DFT results

[r2SCAN] monoclinic Cu5Pt2 (No. 12), neutral platinum vacancy, Pt-rich limit: formation enthalpy = 1.47 eV
[r2SCAN] orthorhombic Cu6La2Ba4O13 (No. 69), neutral barium vacancy, Ba-rich limit: formation enthalpy = 7.63 eV
[r2SCAN+U] TiVO3 (R-3), neutral V vacancy, V-rich: formation enthalpy = 2.17 eV
[r2SCAN] AlB2-type NbB2, neutral boron vacancy, B-rich limit: formation enthalpy = 0.17 eV
[r2SCAN] ScPdGe (P-62m), neutral Sc vacancy, Sc-rich: formation enthalpy = 3.44 eV
[r2SCAN] monoclinic Nb2ScO6 (No. 14), neutral scandium vacancy, Sc-rich limit: formation enthalpy = 4.70 eV
[r2SCAN] orthorhombic Ag3PS4 (No. 31), neutral silver vacancy, Ag-rich growth, Wyckoff site 4b at x = 0.22, y = 0.3, z = 0.45: formation enthalpy = 0.61 eV
[r2SCAN+rVV10] cubic GeAs4Se8 (No. 216), neutral germanium vacancy, Ge-rich limit: formation enthalpy = 1.67 eV
[r2SCAN] tetragonal Zr3Te (No. 82), neutral zirconium vacancy, 8g (0.02, 0.14, 0.23), zirconium-rich growth: formation enthalpy = 1.16 eV
[r2SCAN+rVV10] BaNiO3-type TiBaSe3, neutral titanium vacancy, Ti-rich limit (remark: Another defect let the crystal relax to a form that is 11 meV per atom lower, so the crystal is unstable at 0 K, and these numbers are for the undistorted form): formation enthalpy = 5.84 eV
[r2SCAN+rVV10] B1 SrTe, neutral strontium vacancy, Sr-rich limit: formation enthalpy = 6.61 eV
[r2SCAN] Nd2GeO5 (P21/c), neutral O vacancy, site 4e at 0.39 0.71 0.52, O-rich: formation enthalpy = 3.42 eV
[r2SCAN] orthorhombic PdNi2La6 (No. 71), neutral palladium vacancy, Wyckoff 2d, x = 0.5, y = 0, z = 0.5, palladium-rich growth conditions: formation enthalpy = 2.07 eV
[r2SCAN] 312 MAX phase Ti3GeC2, neutral carbon vacancy, C-rich limit: formation enthalpy = 2.77 eV
[r2SCAN] rhombohedral Ti3NiS6 (No. 148), neutral sulfur vacancy, S-rich limit: formation enthalpy = 2.63 eV
[r2SCAN] tetragonal Nb7BaO9 (No. 123), neutral barium vacancy, Ba-rich limit: formation enthalpy = 4.08 eV
[r2SCAN] orthorhombic Pt3Ge2 (No. 63), neutral platinum vacancy, Wyckoff 4c, x = 0, y = 0.47, z = 0.25, platinum-rich: formation enthalpy = 0.77 eV
[r2SCAN] cubic Zn23Y6P (No. 225), neutral zinc vacancy, 32f (0.13, 0.13, 0.13), under zinc-rich growth conditions: formation enthalpy = 0.78 eV
[r2SCAN] BiTa7O19 (P-6c2), neutral O vacancy, site 4h at 1/3 2/3 0.17, O-rich: formation enthalpy = 4.69 eV
[r2SCAN] tetragonal Rh5Sc2SiB2 (No. 127), neutral boron vacancy, B-rich limit: formation enthalpy = 0.95 eV
[r2SCAN+rVV10] stannite SnHgCu2Te4, neutral mercury vacancy, Hg-rich limit: formation enthalpy = 0.81 eV
[r2SCAN] monoclinic SiO2 (No. 9), neutral oxygen vacancy, under O-rich growth conditions, 4a site at x = 0.46, y = 0.33, z = 0.31: formation enthalpy = 5.23 eV
[r2SCAN] monoclinic Ni4B3, neutral nickel vacancy, 8f (0.21, 0.43, 0.79), under nickel-rich growth conditions: formation enthalpy = 1.49 eV
[r2SCAN] orthorhombic Al3Zr2 (No. 43), neutral zirconium vacancy, Zr-rich limit: formation enthalpy = 3.70 eV